With PBEsol, we obtain for Zr2CoGe2 (zirconium cobalt germanide) in C2/m, #12 a mean density of states in a window of roughly ±0.4 eV centred on EF of 0.676 states/eV per atom, a Voigt–Reuss–Hill shear modulus of 72.26 GPa, a modulus of elasticity (Hill average) of 188.1 GPa and a ν_VRH of 0.302.

With LDA, we obtain for a neutral Ir vacancy in Ba2IrAgC in P4/mmm (30-atom cell) a mean density of states in a window of roughly ±0.4 eV centred on EF of 0.511 states/eV per atom.

Calculations on Pt5NiCu6 in Immm with mTASK yield a mean density of states in a window of roughly ±0.4 eV centred on EF of 0.967 states/eV per atom.

With SOGGA, we obtain for Ba2LaRuS6 (barium lanthanum ruthenium sulfide) in Fm-3m, #225 (remark: not the ground state) a mean density of states in a window of roughly ±0.4 eV centred on EF of 0.931 states/eV per atom and a highest spin magnetic moment among all atomic sites of 0.000 μ_B.

Calculations on a neutral Au vacancy in SrAuSi (strontium gold silicide) in P3m1, #156 (54-atom cell) with r2SCAN yield a mean density of states in a window of roughly ±0.4 eV centred on EF of 0.527 states/eV per atom.

With PBEsol, we obtain for a Zr dopant on an Y site in B2 YIn in Pm-3m, #221 (1 in 16) a mean density of states in a window of roughly ±0.4 eV centred on EF of 0.622 states/eV per atom.

With HSE06, we obtain for Hf3Au4 intermetallic in I4/mmm, #139 a mean density of states in a window of roughly ±0.4 eV centred on EF of 0.295 states/eV per atom.

With r2SCAN, we obtain for a Mn dopant on a Fe site in Fe4PtPd intermetallic in F-43m, #216 (1 in 16) a mean density of states in a window of roughly ±0.4 eV centred on EF of 0.493 states/eV per atom, an electron spin polarization in an energy window around EF of -47.07 %, a cell spin magnetic moment of 48.69 μ_B and a highest spin magnetic moment among all atomic sites of 3.599 μ_B.